Computed values

With DFT-HSE06, we obtain for Sr4WO7 [P21] a theoretical energy band gap of 4.39 eV.

With DD-r²SCANH with spin-orbit coupling, we obtain for TiHfLi₄O₆ [No. 15] a lowest direct band-to-band transition energy minus band gap in DD-r2SCANH of 0.21 eV.

Calculations on Pt₅RuNi₆ [No. 123] with DFT-r2SCAN yield an atomic volume of 12.9 Å3/atom.

Calculations on Sr₅CsN₁₀ [No. 129] with r²SCAN+rVV10 yield an equilibrium crystal shape (ECS) elongation of 1, a flatness of the minimum-surface-energy crystal shape of 7.86, a surface area fraction of the dominant form on the equilibrium crystal shape of 80 % and a formation energy of a 5-nanometer particle of -0.615 eV/atom.

With DD-RSH-CAM, we obtain for AlSi₂C₂N [No. 156] a theoretical energy band gap of 2.84 eV.

Calculations on AgCsPH [No. 62] with DFT-r2SCAN yield an atomic volume of 27.4 Å3/atom.

With G0W0 from r²SCAN (with r²SCAN's spin-orbit coupling added), we obtain for Cd2O(O2) [P21/c] a theoretical G0W0+SOC direct band gap of 2.15 eV and a theoretical energy of the minimum direct gap above Eg in G₀W₀ with SO coupling of 0.18 eV.

Calculations on a (100) slab of Ga₄Ca [No. 139] with DFT-r2SCAN yield a surface energy σ of 0.72 J m⁻².

As measured, Zr3N4 (cubic (c-Zr3N4), I-43d) has a density of 7.15 g/cm³. With DFT-r2SCAN, we obtain for Zr₃N₄ [No. 62] a D_calc of 6.30 g/cm³, an E_compound − E_competing phases of -28 meV atom⁻¹ and an E_coh of 6.98 eV/atom.

With r²SCAN+rVV10, we obtain for In3Al7Sb10 [C222] a B0 of 54 GPa.

Calculations on MgSrB₂O₅ [No. 15] with DFT-r2SCAN yield a net spin moment of 0.00 μB per atom.

With DFT-r2SCAN, we obtain for Ga₂IrNi [No. 123] a ΔHf of -0.34 eV/atom.